- Sr2CaPuO6 (P21/c, #14): r²SCAN net magnetic moment μ 0.20 μB per atom
- Sr2YCo2GaO7 (Ima2, #46): r2SCAN+U net magnetic moment μ 0.00 μB per atom
- Gd3Os2O10 (P-1): r²SCAN net magnetic moment μ 0.00 μB per atom
- CrPt9Sb2 (P4/mmm, #123): r²SCAN net magnetic moment μ 0.00 μB per atom
- FeAlO3 (Pna21): r2SCAN+U net magnetic moment μ 0.00 μB per atom; vs experimental value: saturation moment per atom 0.08 μB (orthorhombic, powder, approximate, spontaneous magnetization per Fe)
- Na2TcBr6 (P21/c, #14): r2SCAN+rVV10 net magnetic moment μ 0.00 μB per atom
- KNp2Cl8 (P-1, #2): r2SCAN+U net magnetic moment μ 0.64 μB per atom
- Eu2TlIn3 (P3m1, #156): r²SCAN net magnetic moment μ 2.35 μB per atom